formula & case & method & remark & result \\
\hline
bilayer of WSiGeN4 (N-Si-N-W-N-Ge-N from the bottom) on MoSi2N4 sliding from AbBcBbA BaAcAaB to AbBcBbA CbBaBbC stacking & sites lettered from the bottom, anions in capitals, strained to a common lattice & DFT-LDA & not checked against measurements; the LDA lacks long-range dispersion & interlayer binding energy (in AbBcBbA BaAcAaB stacking) 12.86 meV/Å² \\
bilayer of ZrSSe (S-Zr-Se from the bottom) sliding from AbC AcB to AbC BaC stacking & sites lettered from the bottom, anions in capitals & DFT-LDA & not checked against measurements; the LDA lacks long-range dispersion & interlayer binding energy (in AbC BaC stacking) 11.62 meV/Å² \\
HfS$_2$-on-GaS bilayer (parallel, AbbA BcA → AbbA CaB sliding) & sites lettered from the bottom, anions in capitals, strained to a common lattice & rev-vdW-DF2 & not checked against measurements; this method probably binds layers somewhat too strongly & interlayer binding energy (in AbbA BcA stacking) 17.38 meV/Å²; sliding barrier (out of AbbA BcA stacking) 18.83 meV per unit cell; sliding barrier per area (out of AbbA BcA stacking) 1.669 meV/Å²; sliding barrier (out of AbbA CaB stacking) 7.20 meV per unit cell \\
trilayer with WSe$_2$ outer layers and a MoSe$_2$ middle layer, arranged AbA CaC AcA starting from the lowest layer & sites lettered from the bottom, anions in capitals, strained to a common lattice & optB86b-vdW & not checked against measurements; sensitive to the choice of valence shells & interlayer binding energy (per interface) 25.11 meV/Å² \\